Simulation summary

Compound, Space group, System, Method, Remark, Result
CrB-type YGe, Cmcm, "(110) surface, 12.0 Å film", PET-MAD-S 1.6 (machine-learned potential), -, surface energy per unit area 1.68 J m-2
6H-cadmium(II) iodide, P-3m1, "sheet, 2 monolayers", PBE+D3(BJ), -, average distance from each atom to its closest neighbor 2.999 Å; geometric thickness (center to center of the outermost atoms) 10.33 Å; mean interlayer spacing ⟨d⟩ 6.861 Å
monoclinic Li4H8O4IBr2Cl, Pm, -, PBEsol, -, hole effective mass (harmonic mean over directions) 1.100 mₑ; mixing enthalpy with respect to Pm Li4H8O4Br3Cl and Pm Li4H8O4I3Cl 4.148 meV/atom
monoclinic InSc5N6, P2/m, "neutral vacancy on the Sc sublattice (site 2 of 3), 24-site supercell, all Δμ = 0 relative to the elemental phases", r²SCAN+D3(BJ)-ATM, doubtful, formation enthalpy 10.50 eV